Formula & Symmetry & System & Functional & Remark & Result \\
\hline
La₂Co₃PtAs₄ (lanthanum cobalt platinum arsenide) & P4̄m2 & Co_La⁰ defect, 30-atom supercell & SOGGA & - & near-Fermi-level density of states (DOS, window half-width ≈ 0.4 eV) 0.689 states/eV per atom; spin polarization near the Fermi level -16.60 %; net magnetic moment of the simulation cell (spin only) 5.534 Bohr magnetons; highest spin moment of any atom 1.430 Bohr magnetons \\
WMo2S3Se3 & P3m1 & Bi substituting for Se (site 2 of 3), 1 in 12 & r2SCAN+D3(BJ) & doubtful: the moment doesn't fit the electron count, so bands are partly filled on this k-mesh & net magnetic moment of the simulation cell (spin only) 0.752 Bohr magnetons; highest spin moment of any atom 0.108 Bohr magnetons \\
Mg-Hf-In compound MgHf₄In₅ & P4/mmm & - & r2SCAN & - & near-Fermi-level density of states (DOS, window half-width ≈ 0.4 eV) 0.496 states/eV per atom \\
PbF₃ (lead fluoride) & - & slab cut parallel to the (001) plane, thickness ≈ 9 Å, Br substituted for the outermost F & HSE06 & - & EA 5.04 eV \\
Sb₄S₃Se₃ & P2₁/m & Va_Sb⁰ defect (next to 5 S and 1 Se), 40-atom supercell, elemental reference states & LDA & doubtful: it includes the strain energy of another functional's geometry & ΔE_f 3.24 eV \\
Ta-Cu compound TaCu₃ & P4/mmm & Ag_Cu defect (13-fold site), site fraction 1/24 & r2SCAN+rVV10 & - & near-Fermi-level density of states (DOS, window half-width ≈ 0.4 eV) 0.564 states/eV per atom \\
Zn₃S₂Te & P6₃mc & As_Te defect, site fraction 1/6 & r2SCAN & doubtful & net magnetic moment of the simulation cell (spin only) 0.211 Bohr magnetons; highest spin moment of any atom 0.045 Bohr magnetons \\
Li-Cu-Al compound LiCu₆Al & Amm2 & - & PBEsol & - & mean atomic volume 11.8 Å³ per atom \\
Co5NiPt2 & Amm2 & - & r2SCAN & - & mean atomic volume 12.1 Å³ per atom \\
Nb-Cu compound Nb₃Cu & P4/nmm & Va_Nb⁰ defect (next to 5 Cu and 4 Nb), Cu-rich case, periodic cell with 32 atoms & HSE06 & doubtful: it includes the strain energy of another functional's geometry & ΔE_f 2.82 eV \\
Pt5InGe & P4/mmm & Ir substituting for Pt (12-fold site), 1 in 20 & PBEsol & - & near-Fermi-level density of states (DOS, window half-width ≈ 0.4 eV) 0.551 states/eV per atom \\
Zn₂Cd₂SSe₃ & Amm2 & Bi_Se defect (site 2 of 2), site fraction 1/12 & r2SCAN & - & lattice parameter a 4.044 Å; lattice parameter b 8.338 Å; unit-cell edge length c 11.96 Å; average of the 4 shortest interatomic distances from the doping site 2.743 Å; per-atom volume change ΔV/V_0 1.733 % \\
In₂Te (indium telluride) & Cmcm & - & HSE12s & - & near-Fermi-level density of states (DOS, window half-width ≈ 0.2 eV) 0.308 states/eV per atom \\
Na₂YBiTe₄ (sodium yttrium bismuth telluride) & P2/m & Pb_Bi defect, site fraction 1/4 & optB88-vdW & doubtful: it includes the strain energy of another functional's geometry & substitution energy 0.32 eV \\
benitoite-type BaSi₄O₉ & - & Pt_Si defect (6-fold site), site fraction 1/8 & r2SCAN & - & substitution energy 7.36 eV \\
Cd2SSe & P3m1 & (11-20) surface, 6.3 Å film & r2SCAN & - & EA 3.91 eV \\
Sn₃CaGeO₉ & C2 & - & HSE06 & - & crystal density 5.053 g/cm^3; avg. NN distance r_NN 1.952 Å; lattice parameter a 7.662 Å; lattice parameter b 11.38 Å; unit-cell edge length c 5.106 Å; conventional unit-cell parameter β 115.2 ° \\
Sc2NbZn & P4/mmm & - & PBEsol & - & near-Fermi-level density of states (DOS, window half-width ≈ 0.2 eV) 0.930 states/eV per atom; average v_F 2.745 10⁵ m/s; polycrystalline shear modulus in the Voigt-Reuss-Hill approximation 43.84 GPa; aggregate Young's modulus Y (VRH) 113.5 GPa; c11 145.3 GPa; c12 47.55 GPa \\
Pt-Ni-Al compound Pt₃Ni₄Al₇ & P4/mmm & Ga_Al defect (site 4 of 4), with 14.3% gallium & r2SCAN & - & lattice parameter a 2.952 Å; unit-cell edge length c 20.74 Å; average of the 14 shortest interatomic distances from the doping site 2.674 Å; per-atom volume change ΔV/V_0 0.170 % \\
Ta3Nb5N8 & P3m1 & - & PET-OMat-S (machine-learned potential) & - & bulk modulus B 327 GPa \\
YRhPtSi2 & P4/nmm & neutral Y vacancy, 40-atom cell & PBEsol & - & near-Fermi-level density of states (DOS, window half-width ≈ 0.4 eV) 0.348 states/eV per atom \\
Au₂In₃Sb (gold indium antimonide) & P4̄m2 & Cu_Au defect, site fraction 1/8 & r2SCAN & - & substitution energy 0.54 eV \\
MnFe2Co3Ni6 & P2/m & Ag substituting for Fe, 1 in 4 & PBEsol & - & lattice parameter a 4.971 Å; lattice parameter b 3.498 Å; unit-cell edge length c 7.871 Å; average of the 12 shortest interatomic distances from the doping site 2.539 Å; per-atom volume change ΔV/V_0 2.198 % \\
Ru₂OsP₁₂ (ruthenium osmium phosphide) & P1 & - & HSE06 & - & absorption edge at α = 10 μm⁻¹ 2.531 eV; reflectance R at λ = 589 nm 38.14 %; real refractive index (589 nm) 4.230; optical constant k at λ = 589 nm 0.013; real refractive index (193 nm) 2.574; optical constant k at λ = 193 nm 3.044 \\
Hf₄GeC₂Bi & P6̄m2 & - & PET-OMAD-S (machine-learned potential) & without LO-TO splitting & ω_max(Γ) 580 cm⁻¹ \\
Ag₃Ba₂Se₂S₂ & I4/mmm & - & SevenNet-l3i5 (machine-learned potential) & - & c44 15.37 GPa; Poisson's ratio ν_H in the Hill approximation 0.331; polycrystalline P-wave velocity 3.220 km s⁻¹; polycrystalline transverse sound velocity 1.617 km s⁻¹; Debye temperature Θ_D from the average sound velocity 182.8 K \\
RbLiSnF₆ (rubidium lithium tin fluoride) & P312 & Hᵢ⁰ defect, 27-atom supercell, elemental reference states & r2SCAN+D3(BJ)-ATM & - & ΔE_f 1.69 eV \\
InGaAl₂P₄ (indium gallium aluminum phosphide) & R3m & Si_P defect (next to 3 Al and 1 Ga), site fraction 1/16 & HSE06 & - & calculated maximum gap around the Fermi energy 1.741 eV; calculated HOMO-LUMO gap 0.000 eV \\
BaCuCrTe₃ (barium copper chromium telluride) & P2₁/m & (010) surface plane, 6.3 Å thick film & HISS & - & highest spin moment of any atom 3.755 Bohr magnetons \\
Ca-Zn-Ga compound CaZnGa₃ & I4̄m2 & Ca_Zn⁰ defect, 25-atom supercell & r2SCAN & - & mean outward relaxation of the nearest neighbours around the defect 0.202 Å; maximum atomic displacement in the host lattice 0.214 Å \\
Ca-Y-Pt compound CaYPt₂ & Fm3̄m & (110) surface plane, 4.9 Å thick film & HSE06 & - & calculated band gap 0.00 eV \\
MgCd₂Zn₅O₈ (magnesium cadmium zinc oxide) & Pm & Va_O⁰ defect (site 2 of 8), 32-atom supercell, elemental reference states & HSE06 & - & ΔE_f 4.15 eV \\